Relaxed structures from a DFT study of Cd on Zn's site at the Te core of the 30° Shockley partial in ZnTe (F-43m)

They can include metastable forms and reference structures, such as a clean host or a free molecule. Learned potentials proposed many of the starting structures, and made any amorphous part.

The defect in the dipole's cell (CdTe288Zn287, charge +1, net moment 1 μB), relaxed in r2SCAN:
576
Lattice="23.1802 -21.2111 1.0321 21.8721 21.2111 -1.1864 0 0 17.2967" pbc="T T T"
Te 11.888 10.139 -0.563
Zn 14.395 11.003 -0.45
Zn 29.388 11.063 -0.527
Te 29.386 13.687 -0.489
Te 16.93 6.588 -0.388
Zn 26.927 7.525 -0.41
Te 19.41 10.127 -0.38
Te 26.906 10.158 -0.43
Zn 21.907 11.016 -0.375
Te 14.418 13.669 -0.443
Te 21.919 13.664 -0.351
Zn 16.931 14.538 -0.365
Zn 24.416 14.559 -0.382
Zn 24.519 3.98 -0.263
Te 24.453 6.619 -0.347
Zn 19.426 7.474 -0.349
Te 24.455 17.203 -0.305
Zn 19.506 18.093 -0.261
Te 27.237 -0.452 -0.054
Zn 22.231 0.44 -0.072
Zn 29.668 0.506 -0.072
Zn 14.719 0.366 -0.045
Zn 19.9 -3.096 0.102
Te 17.425 -3.983 0.162
Zn 27.43 -3.104 0.151
Te 30.054 -7.485 0.288
Te 32.581 -3.912 0.28
Zn 12.462 -3.108 0.344
Te 15.008 -7.517 0.35
Zn 32.564 -6.606 0.376
Zn 10.008 -6.645 0.581
Te 9.991 -4.033 0.641
Te 40.167 -4.015 0.744
Zn 35.121 -3.139 0.651
Zn 5.082 -3.112 0.824
Te 42.825 -0.46 0.91
Te 35.361 -0.449 0.944
Te 5.179 -0.464 0.975
Zn 2.731 0.459 1.043
Zn 40.364 0.453 0.96
Te 40.55 3.096 1.177
Zn 5.471 3.979 1.302
Zn 35.689 4.101 1.33
Te 35.676 6.709 1.402
Zn 33.17 0.733 1.549
Zn 8.094 7.504 1.5
Te 33.18 3.29 1.598
Zn 30.653 7.584 1.61
Te 30.65 10.201 1.619
Te 10.787 2.941 1.716
Te 13.161 6.587 1.675
Te 28.193 6.649 1.747
Te 15.654 10.127 1.723
Zn 25.652 11.037 1.741
Zn 28.151 14.569 1.691
Zn 13.237 3.923 1.754
Zn 28.226 4.02 1.823
Te 20.7 6.607 1.823
Zn 15.662 7.465 1.761
Zn 23.186 7.498 1.812
Te 23.163 10.141 1.785
Zn 18.156 11.005 1.779
Te 18.176 13.661 1.798
Te 25.657 13.676 1.769
Zn 20.68 14.548 1.817
Te 18.287 3.073 1.88
Te 25.783 3.087 1.908
Zn 20.769 3.96 1.904
Te 20.731 17.199 1.892
Zn 23.237 18.104 1.873
Te 16.029 -0.471 2.134
Te 23.501 -0.452 2.106
Te 30.967 -0.439 2.118
Zn 11.224 0.299 2.072
Zn 18.488 0.433 2.086
Zn 25.964 0.45 2.088
Te 26.124 -18.105 2.297
Zn 21.183 -17.208 2.311
Te 21.172 -3.976 2.273
Te 28.732 -3.966 2.34
Zn 16.165 -3.107 2.325
Zn 23.655 -3.097 2.264
Te 21.251 -14.565 2.388
Te 28.753 -14.574 2.407
Zn 23.758 -13.679 2.374
Te 23.776 -11.028 2.395
Zn 26.281 -10.155 2.418
Zn 18.784 -10.139 2.429
Te 18.751 -7.501 2.406
Te 26.269 -7.498 2.381
Zn 21.24 -6.621 2.36
Zn 28.773 -6.634 2.436
Zn 31.24 -3.117 2.39
Zn 16.308 -13.646 2.474
Te 16.289 -11.02 2.509
Te 31.295 -11.04 2.518
Zn 13.754 -6.655 2.526
Te 13.712 -4.033 2.477
Zn 33.809 -10.185 2.615
Te 33.823 -7.502 2.563
Zn 11.278 -10.151 2.673
Te 11.265 -7.532 2.714
Zn 36.343 -6.669 2.747
Te 36.394 -3.995 2.816
Zn 8.796 -3.113 2.848
Zn 38.931 -3.129 2.911
Te 6.303 -4.01 2.958
Te 8.862 -0.485 3.046
Te 39.093 -0.465 3.105
Zn 6.439 0.49 3.123
Zn 36.664 0.506 3.129
Zn 44.077 0.454 3.089
Te 1.489 -0.452 3.195
Te 6.782 3.114 3.445
Zn 39.353 4.016 3.354
Te 36.847 3.127 3.465
Zn 34.427 7.58 3.586
Zn 9.365 3.944 3.688
Te 9.352 6.603 3.673
Zn 31.885 4.13 3.779
Te 31.924 6.733 3.756
Zn 11.877 7.447 3.818
Te 11.881 10.127 3.765
Zn 29.389 11.063 3.797
Te 29.389 13.687 3.837
Te 16.939 6.601 3.941
Zn 26.927 7.525 3.914
Te 19.414 10.133 3.945
Te 26.907 10.158 3.894
Zn 14.389 10.996 3.876
Zn 21.91 11.021 3.95
Te 14.415 13.664 3.883
Zn 24.42 14.565 3.942
Te 14.541 3.057 3.96
Te 29.489 3.124 3.991
Zn 17.025 3.951 4.035
Te 24.453 6.619 3.976
Zn 19.434 7.483 3.979
Te 21.923 13.669 3.973
Zn 16.928 14.534 3.961
Te 24.463 17.21 4.017
Te 22.049 3.08 4.082
Zn 24.517 3.979 4.059
Zn 19.503 18.09 4.065
Zn 22.231 0.44 4.249
Te 19.764 -0.454 4.261
Te 27.237 -0.451 4.271
Zn 14.814 0.435 4.298
Zn 29.669 0.506 4.253
Te 24.937 -3.974 4.442
Zn 19.904 -3.096 4.426
Te 12.38 -0.516 4.378
Te 22.394 -18.109 4.468
Zn 24.905 -17.211 4.466
Te 24.995 -14.561 4.534
Te 22.501 -7.499 4.526
Zn 24.997 -6.627 4.532
Te 17.431 -3.989 4.487
Zn 27.428 -3.103 4.475
Te 17.521 -14.559 4.622
Zn 20.021 -13.671 4.559
Zn 27.515 -13.693 4.572
Te 20.025 -11.028 4.585
Te 27.537 -11.032 4.588
Zn 22.524 -10.147 4.556
Te 30.055 -7.491 4.618
Zn 17.492 -6.626 4.57
Te 32.58 -3.914 4.604
Zn 12.461 -3.135 4.638
Zn 30.049 -10.165 4.673
Zn 15.038 -10.149 4.684
Te 15.011 -7.524 4.678
Zn 32.563 -6.609 4.701
Te 12.538 -11.013 4.818
Zn 10.019 -6.666 4.901
Te 10.006 -4.05 4.97
Zn 35.12 -3.14 4.975
Te 40.165 -4.018 5.069
Zn 5.091 -3.096 5.137
Te 42.819 -0.462 5.235
Te 35.361 -0.45 5.268
Te 5.213 -0.445 5.28
Zn 40.359 0.453 5.285
Zn 10.061 0.345 5.363
Zn 2.753 0.461 5.364
Te 40.545 3.096 5.503
Zn 5.529 3.973 5.618
Zn 35.689 4.1 5.654
Te 35.676 6.709 5.726
Te 10.591 2.975 5.836
Zn 8.113 7.455 5.846
Zn 33.17 0.732 5.873
Te 33.18 3.29 5.922
Zn 30.654 7.584 5.934
Te 30.651 10.201 5.944
Te 13.128 6.527 6
Te 15.641 10.104 6.048
Zn 28.143 14.565 6.016
Zn 13.146 3.833 6.057
Zn 28.226 4.02 6.147
Te 20.705 6.608 6.148
Te 28.193 6.649 6.072
Zn 15.632 7.435 6.086
Zn 23.19 7.498 6.137
Te 23.163 10.141 6.11
Zn 18.145 10.993 6.103
Zn 25.652 11.034 6.065
Te 18.172 13.652 6.122
Te 25.653 13.672 6.093
Zn 20.677 14.544 6.141
Te 18.306 3.072 6.217
Te 25.782 3.087 6.231
Zn 20.784 3.963 6.235
Te 20.732 17.196 6.215
Zn 23.239 18.104 6.194
Te 23.499 -0.452 6.429
Te 30.968 -0.439 6.443
Zn 18.512 0.431 6.413
Zn 25.962 0.45 6.412
Te 16.058 -0.47 6.468
Te 26.165 -18.103 6.609
Zn 21.177 -17.207 6.638
Te 21.173 -3.976 6.598
Zn 16.161 -3.112 6.642
Zn 23.656 -3.097 6.588
Te 21.248 -14.563 6.712
Te 28.759 -14.581 6.739
Zn 23.754 -13.676 6.697
Te 23.773 -11.026 6.719
Zn 26.277 -10.154 6.74
Te 18.751 -7.501 6.731
Te 26.268 -7.496 6.704
Zn 21.24 -6.621 6.684
Te 28.731 -3.964 6.664
Zn 31.24 -3.117 6.714
Zn 16.308 -13.648 6.799
Te 31.301 -11.075 6.846
Te 16.29 -11.022 6.834
Zn 18.784 -10.139 6.753
Zn 13.754 -6.644 6.845
Zn 28.77 -6.63 6.759
Te 13.705 -4.024 6.801
Zn 33.804 -10.189 6.94
Te 33.821 -7.507 6.887
Zn 11.279 -10.148 6.999
Te 11.267 -7.529 7.045
Zn 36.341 -6.671 7.071
Te 36.392 -3.998 7.14
Zn 8.771 -3.112 7.142
Zn 38.929 -3.13 7.235
Te 6.286 -4.017 7.28
Te 39.091 -0.466 7.43
Zn 44.079 0.455 7.406
Te 1.492 -0.451 7.508
Te 8.887 -0.542 7.468
Zn 6.478 0.414 7.47
Zn 36.663 0.506 7.454
Zn 39.349 4.016 7.679
Te 6.764 3.062 7.787
Te 36.844 3.126 7.789
Zn 34.427 7.578 7.91
Zn 9.35 3.802 7.997
Te 9.361 6.515 8.016
Zn 31.885 4.13 8.103
Te 31.924 6.732 8.08
Zn 11.862 7.431 8.137
Te 11.876 10.113 8.086
Zn 29.389 11.061 8.121
Zn 26.928 7.525 8.239
Te 26.907 10.158 8.219
Zn 14.384 10.988 8.198
Te 14.412 13.658 8.206
Te 29.387 13.684 8.159
Te 14.494 3.019 8.265
Te 29.488 3.124 8.315
Zn 16.978 3.931 8.341
Te 16.929 6.587 8.261
Te 24.454 6.619 8.302
Zn 19.425 7.474 8.3
Te 19.41 10.126 8.268
Zn 21.906 11.017 8.273
Te 21.92 13.665 8.297
Zn 16.926 14.532 8.284
Zn 24.417 14.561 8.267
Te 24.459 17.206 8.342
Te 22.057 3.079 8.41
Zn 24.523 3.98 8.386
Zn 19.503 18.09 8.386
Te 12.313 -0.566 8.551
Te 19.769 -0.455 8.594
Te 27.237 -0.451 8.595
Zn 14.727 0.365 8.603
Zn 22.235 0.439 8.577
Zn 29.668 0.506 8.577
Te 22.404 -18.108 8.785
Zn 24.922 -17.212 8.772
Te 17.429 -3.987 8.81
Te 24.937 -3.974 8.767
Zn 19.904 -3.098 8.751
Zn 27.428 -3.102 8.8
Te 17.52 -14.56 8.947
Te 24.993 -14.561 8.853
Zn 20.021 -13.67 8.883
Zn 27.509 -13.688 8.891
Te 20.025 -11.028 8.91
Te 27.535 -11.028 8.908
Zn 22.523 -10.146 8.881
Te 22.501 -7.498 8.851
Te 30.054 -7.49 8.936
Zn 17.492 -6.624 8.896
Zn 24.997 -6.627 8.856
Te 32.58 -3.914 8.928
Zn 30.048 -10.163 8.983
Zn 15.038 -10.149 9.007
Te 15.011 -7.523 8.997
Zn 32.563 -6.61 9.024
Zn 12.465 -3.112 8.995
Te 12.539 -11.015 9.142
Zn 10.012 -6.653 9.23
Te 9.996 -4.043 9.289
Zn 35.12 -3.141 9.299
Te 40.164 -4.019 9.392
Zn 5.086 -3.1 9.467
Te 35.36 -0.451 9.593
Te 42.822 -0.462 9.555
Te 5.182 -0.449 9.61
Zn 40.361 0.452 9.607
Zn 2.73 0.465 9.686
Te 40.547 3.096 9.824
Zn 5.508 3.978 9.932
Zn 35.688 4.1 9.979
Te 35.676 6.709 10.051
Zn 8.101 7.475 10.133
Zn 33.17 0.732 10.198
Te 10.695 2.983 10.206
Te 33.18 3.29 10.247
Te 13.154 6.578 10.324
Zn 30.654 7.583 10.259
Te 30.65 10.201 10.269
Zn 28.15 14.57 10.337
Zn 13.179 3.912 10.37
Te 28.193 6.649 10.396
Zn 15.657 7.459 10.409
Te 15.649 10.121 10.371
Te 23.163 10.141 10.433
Zn 18.152 11.001 10.426
Zn 25.652 11.037 10.388
Te 18.174 13.658 10.446
Te 25.657 13.676 10.417
Te 18.294 3.07 10.524
Zn 28.228 4.02 10.473
Te 20.7 6.607 10.471
Zn 23.187 7.498 10.461
Zn 20.678 14.547 10.465
Te 20.729 17.198 10.539
Zn 23.235 18.104 10.517
Te 25.784 3.087 10.558
Zn 20.774 3.96 10.552
Zn 11.174 0.336 10.666
Zn 18.491 0.43 10.733
Zn 25.965 0.45 10.737
Te 16.033 -0.475 10.781
Te 23.502 -0.452 10.756
Te 30.967 -0.439 10.766
Te 26.15 -18.101 10.932
Te 21.173 -3.977 10.923
Zn 23.656 -3.097 10.913
Zn 21.179 -17.207 10.954
Te 21.249 -14.563 11.035
Zn 23.756 -13.676 11.019
Te 23.773 -11.026 11.042
Te 26.268 -7.496 11.029
Zn 21.24 -6.621 11.01
Te 28.731 -3.965 10.987
Zn 16.169 -3.11 10.972
Zn 31.239 -3.117 11.038
Te 28.752 -14.575 11.054
Zn 16.308 -13.647 11.123
Zn 26.279 -10.154 11.064
Zn 18.783 -10.139 11.078
Te 18.751 -7.501 11.056
Zn 28.771 -6.633 11.081
Te 13.718 -4.043 11.121
Te 31.298 -11.063 11.155
Te 16.289 -11.021 11.159
Te 33.822 -7.509 11.21
Zn 13.756 -6.663 11.172
Zn 11.279 -10.152 11.323
Zn 33.807 -10.192 11.261
Te 11.266 -7.534 11.366
Zn 36.342 -6.673 11.394
Te 36.393 -3.999 11.463
Zn 8.798 -3.119 11.491
Te 6.301 -4.009 11.601
Zn 38.93 -3.131 11.559
Te 8.851 -0.489 11.678
Zn 44.073 0.454 11.732
Te 1.484 -0.452 11.835
Te 39.093 -0.467 11.754
Zn 6.43 0.492 11.768
Zn 36.665 0.506 11.778
Zn 39.353 4.016 12.002
Te 6.772 3.114 12.096
Te 36.847 3.126 12.113
Zn 34.427 7.579 12.236
Zn 9.356 3.946 12.258
Te 9.349 6.605 12.319
Zn 31.885 4.13 12.428
Te 31.924 6.733 12.405
Te 11.881 10.126 12.413
Zn 29.389 11.065 12.445
Zn 11.873 7.446 12.466
Te 26.907 10.159 12.542
Zn 14.389 10.994 12.525
Te 14.415 13.663 12.531
Te 29.388 13.689 12.484
Te 14.532 3.053 12.571
Te 29.489 3.124 12.641
Te 16.936 6.598 12.588
Te 24.453 6.619 12.625
Zn 19.431 7.481 12.626
Zn 26.927 7.525 12.562
Te 19.412 10.131 12.593
Zn 21.909 11.019 12.598
Te 21.92 13.667 12.621
Zn 16.928 14.534 12.609
Zn 24.417 14.562 12.59
Te 22.049 3.08 12.732
Zn 17.016 3.947 12.667
Zn 24.517 3.98 12.709
Te 24.456 17.206 12.663
Zn 19.504 18.091 12.712
Te 19.763 -0.454 12.912
Te 27.238 -0.452 12.92
Zn 14.802 0.433 12.94
Zn 22.23 0.44 12.898
Zn 29.669 0.506 12.902
Te 12.373 -0.525 12.971
Te 22.392 -18.109 13.106
Zn 24.903 -17.208 13.091
Te 17.431 -3.989 13.137
Te 24.937 -3.974 13.092
Zn 19.904 -3.096 13.075
Zn 27.429 -3.103 13.124
Te 24.994 -14.559 13.177
Zn 20.021 -13.671 13.207
Zn 27.513 -13.69 13.217
Te 20.026 -11.028 13.235
Te 27.536 -11.029 13.232
Zn 22.524 -10.147 13.205
Te 22.501 -7.499 13.176
Zn 17.492 -6.625 13.22
Zn 24.997 -6.627 13.181
Te 17.521 -14.559 13.271
Zn 30.049 -10.166 13.305
Zn 15.038 -10.15 13.334
Te 15.012 -7.524 13.328
Te 30.055 -7.491 13.259
Zn 32.563 -6.608 13.346
Te 32.581 -3.913 13.251
Zn 12.46 -3.137 13.273
Te 12.538 -11.013 13.468
Zn 10.017 -6.661 13.55
Te 10.003 -4.044 13.619
Zn 35.121 -3.14 13.622
Te 40.165 -4.018 13.717
Zn 5.084 -3.107 13.781
Te 5.194 -0.459 13.912
Te 42.821 -0.462 13.883
Te 35.362 -0.45 13.917
Zn 40.361 0.453 13.933
Zn 10.069 0.326 13.983
Zn 2.74 0.46 14.007
Te 40.547 3.096 14.149
Zn 5.484 3.981 14.241
Te 10.645 2.943 14.347
Zn 35.691 4.1 14.303
Te 35.677 6.709 14.375
Zn 33.171 0.732 14.522
Zn 8.105 7.484 14.48
Te 33.181 3.29 14.571
Te 13.127 6.528 14.649
Zn 30.653 7.585 14.583
Te 30.65 10.203 14.592
Zn 13.17 3.832 14.681
Te 28.192 6.65 14.72
Zn 15.631 7.435 14.734
Te 15.642 10.105 14.696
Zn 25.652 11.035 14.713
Te 25.653 13.673 14.741
Zn 28.144 14.569 14.664
Zn 28.226 4.02 14.796
Te 20.703 6.608 14.795
Zn 23.189 7.498 14.785
Te 23.163 10.14 14.757
Zn 18.146 10.993 14.751
Te 18.172 13.653 14.771
Zn 20.677 14.544 14.789
Zn 23.238 18.103 14.843
Te 18.297 3.073 14.857
Te 25.782 3.087 14.881
Zn 20.776 3.962 14.88
Te 20.731 17.197 14.864
Te 16.047 -0.466 15.113
Te 23.498 -0.452 15.079
Te 30.968 -0.439 15.091
Zn 18.503 0.433 15.059
Zn 25.962 0.45 15.061
Te 26.132 -18.103 15.243
Te 21.172 -3.976 15.248
Zn 23.656 -3.097 15.237
Zn 21.18 -17.208 15.282
Zn 23.756 -13.678 15.344
Zn 21.24 -6.621 15.334
Te 28.732 -3.965 15.311
Zn 16.156 -3.108 15.289
Te 21.25 -14.564 15.36
Te 28.757 -14.575 15.384
Zn 16.309 -13.647 15.448
Te 23.775 -11.027 15.367
Zn 26.28 -10.154 15.388
Zn 18.785 -10.138 15.403
Te 18.751 -7.501 15.381
Te 26.269 -7.496 15.352
Zn 28.772 -6.632 15.404
Te 13.7 -4.019 15.444
Zn 31.24 -3.117 15.362
Te 31.298 -11.052 15.485
Te 16.291 -11.021 15.484
Te 33.822 -7.5 15.534
Zn 13.752 -6.639 15.492
Zn 33.806 -10.181 15.586
Zn 11.278 -10.145 15.648
Te 11.265 -7.525 15.694
Zn 36.343 -6.668 15.718
Te 36.394 -3.994 15.788
Zn 8.769 -3.093 15.791
Te 6.286 -4.013 15.927
Zn 38.931 -3.128 15.883
Te 8.878 -0.518 16.101
Te 39.094 -0.465 16.079
Zn 6.442 0.379 16.107
Zn 36.665 0.507 16.102
Zn 44.08 0.454 16.055
Te 1.492 -0.452 16.159
Zn 39.353 4.016 16.327
Te 6.621 3.023 16.422
Te 36.848 3.127 16.438
Zn 34.427 7.579 16.558
Cd 9.353 3.753 16.687
Te 9.364 6.628 16.665
Te 31.924 6.733 16.728
Zn 31.885 4.13 16.752
Zn 11.881 7.465 16.784
Te 14.492 3.023 16.911
Te 29.489 3.124 16.963
Zn 16.977 3.931 16.986
Te 22.051 3.08 17.057
Te 12.304 -0.561 17.208
Te 19.763 -0.453 17.241
Te 22.399 -18.109 17.433
Zn 24.915 -17.212 17.422
Te 24.937 -3.975 17.415
Te 24.994 -14.562 17.502
Zn 20.023 -13.671 17.532
Zn 27.509 -13.687 17.54
Zn 22.525 -10.148 17.53
Te 22.502 -7.5 17.5
Zn 17.49 -6.621 17.544
Zn 24.998 -6.628 17.505
Te 17.522 -14.56 17.596
Te 20.027 -11.029 17.559
Te 27.536 -11.027 17.557
Zn 30.047 -10.157 17.632
Zn 15.037 -10.144 17.656
Te 12.539 -11.014 17.789
